- In4AsP3 [P-43m, No. 215], interstitial Ru, alloy with an ordered atomic arrangement: r²SCAN+rVV10 nearest-neighbor Ru-P distance (charge state +2) 2.73 Å, nearest-neighbor Ru-P distance (charge state +1) 2.34 Å, nearest-neighbor Ru-P distance (charge state 0) 2.40 Å
- Ca-Hf co-doped wurtzite GaN with 8.33% Ca and 8.33% Hf on the cation sites, σ = 0, Ga40Ca4Hf4N48 SQS (one configuration), homogeneous P reversal, wurtzite → h-BN-like → inverted wurtzite: DFT-LDA (remark: the same calculation in r2SCAN+rVV10 missed its lab check; real films switch at far lower fields) forward intrinsic coercive field (maximum-slope estimate from the switching path) 30.7 MV/cm, homogeneous-switching coercive field from the path's steepest slope, backward 27.7 MV/cm
- SiF(CH3)2 adsorbate on W(110): RPBE//rev-vdW-DF2 (remark: the same calculation in rev-vdW-DF2 missed its lab check) reaction energy of formation from gaseous CH4, SiH4, HF and H2 -0.86 eV
- amorphous indium gallium zinc oxide with an atomic ratio of In:Ga:Zn = 10:1:1, O atom (bonded to 4 In; 3.19 Å from the defect) at interstitial H (charge -1; as a hydroxyl; nearest metals In at 2.4 Å, In at 2.5 Å, In at 2.6 Å, In at 2.7 Å and In at 2.9 Å): r²SCAN (remark: not checked against measurements; a learned potential made the glass; the structure isn't a minimum in HSE06; it may ionize in a larger cell; metals trap two of the electrons, and in HSE06 such forms are almost never as stable as charge +1; includes a lasting rearrangement of the glass; without the cell's charged background, about 0.2 eV higher per unit of positive charge; with the core hole its sign may differ) O 1s binding energy shift in the initial-state approximation, relative to the O mean in the pristine film 0.01 eV, O 1s binding energy shift in the initial-state approximation, relative to the same atom without the defect -0.17 eV
- amorphous indium gallium zinc oxide with an atomic ratio of In:Ga:Zn = 4:2:3, O atom (bonded to 3 In and 1 Zn; 3.40 Å from the defect) at an O vacancy (charge +2; the missing O was bonded to 1 In, 1 Ga and 2 Zn; nearest metals Zn at 2.3 Å, Zn at 2.3 Å, Ga at 2.9 Å, Ga at 3.2 Å and In at 3.7 Å): r²SCAN (remark: such values missed their lab check; a learned potential made the glass; includes a lasting rearrangement of the glass; the sign means little, as η is near 1) ¹⁷O NMR quadrupolar coupling parameter C_Q 2.56 MHz, electric field gradient asymmetry parameter 0.90
- gas-phase reaction Sc(NEtMe)3 → ScH(NEtMe)2 + MeN=CHMe: PBE0-D3(BJ) (remark: not checked against measurements; the saddle lies below the separated products) ΔH^‡(298 K), single step 92.5 kJ mol⁻¹, single-step entropy of the transition state relative to the reactants at 298 K and 1 bar -5 J/(mol K)
- amorphous Ga-Zn-O with Ga:Zn = 1:1, O atom (bonded to 2 Ga and 1 Zn; 3.62 Å from the defect) at an O vacancy holding one H (charge +1; as H on metal; the missing O was bonded to 2 Ga and 1 Zn; nearest metals Zn at 1.9 Å, Ga at 2.1 Å, Ga at 2.2 Å, Ga at 3.2 Å and Zn at 3.2 Å): HSE06 on r²SCAN geometries (remark: such values missed their lab check; a learned potential made the glass) ¹⁷O NMR quadrupolar coupling parameter C_Q 4.95 MHz
- Rh2Si [Pnma], r2SCAN structure, axes b < a < c: HSE ballistic-limit conductance per cross-sectional area, current crossing the (111) plane 0.456 ×10¹⁵ S/m²
- MgO, substitutional Zr on the Mg site, q = +2, defect density 1×10²⁰ cm⁻³, without phonon-carrier scattering: r²SCAN + T-matrix and Boltzmann transport (remark: this method missed its lab check on dopants that give free carriers; the defect's scattering is probably a little low) κL (300 K, defect IFC perturbation only) 45.6 W/mK
- polar orthorhombic (Pca21) ZrO2 with Sc on 3.12% of the cation sites and Nb on 3.12% of the cation sites, stress-free, one quasi-random Zr30ScNbO64 cell, single domain, axis 1 the long one and 3 along the polarization as counted from fluorite: r²SCAN (remark: not checked against measurements) second-order elastic constant C11 345 GPa, second-order elastic constant C22 384 GPa, second-order elastic constant C33 378 GPa, second-order elastic constant C23 124 GPa, second-order elastic constant C13 98 GPa, second-order elastic constant C12 130 GPa
- Mg-Si co-doped wurtzite AlN with 16.7% Mg and 16.7% Si on the cation sites, (0001) film, +2% biaxial strain, one Al32Mg8Si8N48 SQS, single-domain: GGA-PBEsol (remark: the same calculation in r2SCAN+rVV10 missed its lab check) clamped-film piezoelectric coefficient d33,f along the film normal 7.30 pm/V
- methylated a-SiO2 (SiOCH model) with 2.8 Si-CH3 and 1.4 OH per nm², reaction O-H* + Ru(EtCp)2 → O-Ru(EtCp)* + EtCpH (Ru(EtCp)2 = bis(ethylcyclopentadienyl)ruthenium) at a full inhibitor layer of (tert-butyl)(dimethylamino)dimethylsilane (bound by SiMe2(tBu)(NMe2) + H* → SiC6H15* + C2H7N; 0.7 per nm²), surface cell area 1.45 nm², p = 10 Pa: transition-state theory on rev-vdW-DF2//r²SCAN+rVV10 (remark: not checked against measurements; one patch of a glass that a learned potential made; the slab may have a lower form; with estimated vibrations) lg(r_net / s⁻¹) per site, competing pathways excluded, T = 150 °C -24.9, lg(r_net / s⁻¹) per site, competing pathways excluded, T = 250 °C -19.3, lg(r_net / s⁻¹) per site, competing pathways excluded, T = 350 °C -15.9